Within RPBE, interfacial S at coincident Ir(111)/TiN(001) (solute coverage 1 atom per 1.02 nm², 16:11 coincidence cell, 4.3° rotation, TiN strained 3.6% and 0.3%) (remark: the same calculation in r2SCAN missed its lab check; an idealized interface, with no sites tried inside the TiN) is found to have a Rice-Wang change in the work of separation per solute atom (negative if embrittling) (solute on the TiN fracture surface) of -1.79 eV. Within GGA-PBEsol, Sn at the coincidence interface of Mo(110) with Ti-terminated TiN(111) (one solute atom per 0.98 nm², matched at 14:13 surface cells, rotated by 0.8°, TiN strained by 0.2% and -2.7%) (remark: the same calculation in r2SCAN missed its lab check; an idealized interface, with no sites tried inside the TiN) is found to have a Rice-Wang change in the work of separation per solute atom (negative if embrittling) (solute on the TiN fracture surface) of -0.84 eV. chlorine substituting for silicon at the Σ5 (210)[001] symmetric tilt grain boundary in fluorite NiSi2 (A = 1.30 nm² per solute) was studied in GGA-PBEsol (remark: not checked against measurements; the cut leaves faces that lie above the crystal's plain ones), where its Rice-Wang change in the work of separation per solute atom (negative if embrittling) (solute at its most stable site on either fracture surface) equals -2.52 eV. Within RPBE, Ti at the Σ7 (21-30)[0001] symmetric tilt grain boundary in hcp Ru (one solute atom per 0.61 nm²) (remark: only its sign in r2SCAN was checked against measurements; the host has moments that may be an artifact) is found to have a Rice-Wang change in the work of separation per solute atom (negative if embrittling) (solute left where the cleavage finds it) of 0.28 eV. silicon at the Σ9 (114)[1-10] symmetric tilt grain boundary in bcc molybdenum (A = 0.84 nm² per solute) was studied in RPBE (remark: only its sign in r2SCAN was checked against measurements), where its Rice-Wang change in the work of separation per solute atom (negative if embrittling) (solute at its most stable site on either fracture surface) equals -0.45 eV. Zr at the Cu(111)/α-quartz SiO2(0001) coincidence interface with O-terminated SiO2 (solute coverage 1 atom per 0.66 nm², 4:1 coincidence cell, 0° rotation, SiO2 strained 2.8% and 2.8%) was studied in r²SCAN (remark: this method missed its lab check; an idealized interface, with no sites tried inside the SiO2; the fracture surfaces are metastable; the conductor would break within itself first; the bare oxygen-rich face may have a lower form), where its Rice-Wang change in the work of separation per solute atom (negative if embrittling) (solute on the Cu fracture surface) equals 3.65 eV and its change in the work of separation per area (solute on the Cu fracture surface) equals 0.88 J/m². Within RPBE+D4, Zr at the coincidence interface between Cu(111) and bilayer graphene (1 solute per 0.66 nm², 12:13 surface-cell coincidence, twist 16.1°, graphene strain -1.5% and -1.5%) (remark: the same calculation in r2SCAN missed its lab check; an idealized interface, with no sites tried inside the graphene) is found to have a Rice-Wang change in the work of separation per solute atom (negative if embrittling) (solute on the graphene fracture surface) of 4.14 eV. Within RPBE, Mn-for-Ni substitution at the (101) twin interface in MnP-type NiSi (A = 1.01 nm² per solute) (remark: not checked against measurements; the fracture surfaces are metastable) is found to have a Rice-Wang change in the work of separation per solute atom (negative if embrittling) (solute left where the cleavage finds it) of -0.48 eV.